Computed values

compound & symmetry & method & enthalpy of formation [eV per atom] \\
\hline
Ti$_{2}$TaHfSi$_{4}$ & Pmm2, No. 25 & PET-OMat-S (machine-learned potential) & -0.43 \\